Simulation summary

When a single Ag adatom on Ir(111) under 3% of biaxial compression is calculated with r2SCAN+rVV10, the nearest-neighbour distance to Ir at the preferred adsorption site is 2.73 angstrom, the height above the topmost atom of the clean surface at the most stable adsorption site is 2.26 angstrom, the Bader charge at the preferred adsorption site is 0.27 e, the Hirshfeld spin moment (absolute value) of the adsorbed atom at its global-minimum adsorption site is 0.00 μ_B and the energy in the hcp hollow less that in the fcc hollow is 0.030 eV.